We ran r2SCAN+rVV10 on the point defect Ge_Mo in 2H-MoSe₂ and found that its distance from the Ge atom to its nearest neighbour, Se (charge +1) is 2.56 Å, its displacement of the Ge atom from the lattice site (charge +1) is 0.05 Å, its distance from the Ge atom to its nearest neighbour, Se (charge 0) is 2.55 Å, its displacement of the Ge atom from the lattice site (charge 0) is 0.05 Å, its distance from the Ge atom to its nearest neighbour, Se (charge -1) is 2.52 Å and its displacement of the Ge atom from the lattice site (charge -1) is 0.08 Å.

When Zr-doped monoclinic HfO₂ (space group P21/c), 50% of cation sites, with the dopants filling adjacent cation planes one after another normal to the b axis of the polar phase (stress-free, Hf16Zr16O64 cell) is calculated with r2SCAN+rVV10 (remark: not checked against measurements), the Hill bulk modulus is 180 GPa and the Hill shear modulus is 99 GPa.